DFT results

## TiSiO4 [Cmmm]
WC results
softest optical mode frequency at q = 0 (negative if unstable): 105.1 cm⁻¹

## Cs2AuSbI6 [P4/mmm]
MACE-MPA-0 (machine-learned potential) results
softest optical mode frequency at q = 0 (negative if unstable): 15.74 cm⁻¹

## zinc-blende iron mononitride, uniaxially strained by -0.8% along [110]
PET-OMat-S (machine-learned potential) results
softest optical mode frequency at q = 0 (negative if unstable): 607.9 cm⁻¹

## Sn [P63/mmc]
DFT-LDA results
softest optical mode frequency at q = 0 (negative if unstable): 27.63 cm⁻¹

## TiGeSe$_{4}$ [P2/m, monoclinic]
rVV10 results
softest optical mode frequency at q = 0 (negative if unstable): -46.80 cm⁻¹

## Li$_{2}$LaGa [Fm$\bar{3}$m, cubic]
DFT (PBE) results
softest optical mode frequency at q = 0 (negative if unstable): 88.12 cm⁻¹

## WMoS6 [P4mm]
PET-MAD-S 1.6 (machine-learned potential) results
remark: doubtful: it relaxed to a cell whose proportions differ from the given one's by over 8%
softest optical mode frequency at q = 0 (negative if unstable): -63.35 cm⁻¹

## hcp copper, (0001) biaxial strain, ε = +0.8%
MEAM (force field) results
softest optical mode frequency at q = 0 (negative if unstable): 113.1 cm⁻¹

## GaB$_{2}$N$_{2}$P [P3m1, trigonal]
DFT (PBEsol) results
softest optical mode frequency at q = 0 (negative if unstable): 165.4 cm⁻¹

## Li2MnTa3O8 [R3m]
MACE-MPA-0 (machine-learned potential) results
softest optical mode frequency at q = 0 (negative if unstable): 73.76 cm⁻¹

## wurtzite gallium arsenide, uniaxially strained by -0.75% along [0001]
PW91 results
softest optical mode frequency at q = 0 (negative if unstable): 55.47 cm⁻¹

## CaCd$_{2}$As$_{2}$ [P$\bar{3}$m1, trigonal], lattice parameters set to CaCd$_{2}$Sb$_{2}$ values
DFT (PBEsol) results
softest optical mode frequency at q = 0 (negative if unstable): 47.01 cm⁻¹

## t-hafnium oxide, under uniaxial strain of +1.6% in the [100] direction, other dimensions fixed
r2SCAN meta-GGA results
softest optical mode frequency at q = 0 (negative if unstable): -62.32 cm⁻¹
average high-frequency dielectric constant: 4.729
n$_{∞}$ (orientational average): 2.175
expt.: unstrained HfO2 (phase not stated): electronic permittivity = 4 (refractive index squared), refractive index = 1.95 (infrared)

## PtTe2 [P-3m1]
DFT-LDA results
softest optical mode frequency at q = 0 (negative if unstable): 104.8 cm⁻¹

## GaAl$_{2}$Sb$_{2}$As [P3m1, trigonal], (10$\bar{1}$0) plane strained biaxially by +3%, remaining dimensions unchanged
PET-OMAD-S (machine-learned potential) results
softest optical mode frequency at q = 0 (negative if unstable): 46.50 cm⁻¹

## Cd$_{5}$HgS$_{5}$Se [P3m1, trigonal]
PET-OMAD-S (machine-learned potential) results
softest optical mode frequency at q = 0 (negative if unstable): 19.94 cm⁻¹

## ZrWS$_{4}$ [Pc, monoclinic]
PET-MAD-S 1.6 (machine-learned potential) results
softest optical mode frequency at q = 0 (negative if unstable): 65.70 cm⁻¹

## Ni$_{2}$Cu$_{2}$InGa [P$\bar{6}$m2, hexagonal]
MACE-MPA-0 (machine-learned potential) results
softest optical mode frequency at q = 0 (negative if unstable): -54.75 cm⁻¹

## HfVSiGe [Pmm2, orthorhombic]
PET-OMAD-S (machine-learned potential) results
softest optical mode frequency at q = 0 (negative if unstable): 48.43 cm⁻¹

## YPbPO [P4/mmm, tetragonal]
MACE-MPA-0 (machine-learned potential) results
softest optical mode frequency at q = 0 (negative if unstable): -185.5 cm⁻¹

## Au$_{3}$Sn [Fm$\bar{3}$m, cubic]
PET-OMat-S (machine-learned potential) results
softest optical mode frequency at q = 0 (negative if unstable): 68.05 cm⁻¹

## ScZrTaV [Pmm2]
DFT (PBEsol) results
softest optical mode frequency at q = 0 (negative if unstable): 100.9 cm⁻¹

## CdSiN$_{2}$ [R3m, rhombohedral]
PET-OMAD-S (machine-learned potential) results
softest optical mode frequency at q = 0 (negative if unstable): 115.7 cm⁻¹

## MgZn2O3 [P3m1], -3% biaxial strain in the (0001) plane, other dimensions held
CHGNet 0.3.0 (machine-learned potential) results
softest optical mode frequency at q = 0 (negative if unstable): 43.17 cm⁻¹

## ZnAuGe$_{2}$ [Pmn2$_{1}$, orthorhombic]
PET-OMAD-S (machine-learned potential) results
remark: doubtful: it relaxed to a cell whose proportions differ from the given one's by over 8%
softest optical mode frequency at q = 0 (negative if unstable): 26.75 cm⁻¹

## BAs [P3m1]
rev-vdW-DF2 results
softest optical mode frequency at q = 0 (negative if unstable): 30.14 cm⁻¹

## SnGeO4 [F-43m]
r2SCAN meta-GGA results
softest optical mode frequency at q = 0 (negative if unstable): -132.8 cm⁻¹

## MgHgSeTe [R3m, rhombohedral]
r2SCAN meta-GGA results
softest optical mode frequency at q = 0 (negative if unstable): 32.11 cm⁻¹

## Be3CoO4 [I-42m]
DFT (PBE) results
softest optical mode frequency at q = 0 (negative if unstable): 241.4 cm⁻¹

## strontium nitride chloride [R$\bar{3}$m, rhombohedral], (0001) biaxial strain, ε = -1%
DFT (PBEsol) results
softest optical mode frequency at q = 0 (negative if unstable): 110.4 cm⁻¹
average high-frequency dielectric constant: 4.846
n$_{∞}$ (orientational average): 2.201

## BaPbZr2O6 [Pmm2]
MACE-MPA-0 (machine-learned potential) results
softest optical mode frequency at q = 0 (negative if unstable): 41.02 cm⁻¹

## t-zirconia, at 5 gigapascals
PET-OMat-S+D3(BJ) (machine-learned potential) results
softest optical mode frequency at q = 0 (negative if unstable): 137.3 cm⁻¹